Calculated properties

Compound & Symmetry & Case & Theory & Shortest Cr–Se separation, defect charge +2 [angstrom] & Shortest Cr–S separation, defect charge 0 [angstrom] \\
\hline
ordered ZnSe$_{0.25}$S$_{0.75}$ & P$\bar{4}$3m, cubic & chromium at an interstitial site ($\mathrm{Cr_{i}}$), alloy with ordered site occupancies & r2SCAN & 2.63 & 2.33 \\